formula & method & remark & energy change on adsorbing a free atom at the step's foot (negative if bound) [eV] \\
\hline
single Zr adatom at an A step (with a square microfacet) of Hf(0001) & PBEsol & the same calculation in r2SCAN+rVV10 missed its lab check on metal adatoms & -6.497 \\
single Zn adatom at a close-packed step of Nb(110) & RPBE & the same calculation in r2SCAN+rVV10 missed its lab check on metal adatoms; the slab's magnetism may be an artefact & -1.461 \\
single Mg adatom at a close-packed step of Rh(100) & RPBE & the same calculation in r2SCAN+rVV10 missed its lab check on metal adatoms & -2.889 \\
a single Mn adatom at an A step (with a square microfacet) of Pt(111) & RPBE & the same calculation in r2SCAN+rVV10 missed its lab check on metal adatoms & -4.276 \\
single Au adatom at an A step (with a square microfacet) of Ir(111) & r2SCAN+rVV10 & this method missed its lab check on metal adatoms & -4.330 \\
single Cr adatom at a close-packed step of Al(100) & RPBE & the same calculation in r2SCAN+rVV10 missed its lab check on metal adatoms & -2.564 \\
a single Pd adatom at a close-packed step of Ni(100) & RPBE & the same calculation in r2SCAN+rVV10 missed its lab check on metal adatoms & -3.372 \\
single Rh adatom at a close-packed step of Au(100) & r2SCAN+rVV10 & this method missed its lab check on metal adatoms; the adatom is metastable, as it's lower once it enters or rearranges the surface; functionals disagree on its spin & -4.077 \\
a single Ru adatom at an A step (with a square microfacet) of Mg(0001) & PBEsol & the same calculation in r2SCAN+rVV10 missed its lab check on metal adatoms; the adatom is metastable, as it's lower once it enters or rearranges the surface & -5.629 \\
isolated W adatom at the B-type step (triangular microfacet) on Re(0001) & r2SCAN+rVV10 & this method missed its lab check on metal adatoms & -7.439 \\
a single Mn adatom at a close-packed step of Ta(110) & RPBE & the same calculation in r2SCAN+rVV10 missed its lab check on metal adatoms; functionals disagree on its spin & -3.422 \\
a single Ti adatom at an A step (with a square microfacet) of Pd(111) & PBEsol & the same calculation in r2SCAN+rVV10 missed its lab check on metal adatoms; the adatom is metastable, as it's lower once it enters or rearranges the surface & -7.967 \\